Simulation summary

compound; space group; theory; directional harmonic mean hole mass ⟨1/mh*⟩⁻¹ [mₑ]
cubic Al4Sb3P; P-43m; WC; 0.192
trigonal SiGe; P-3m1; GGA-PBE; 0.176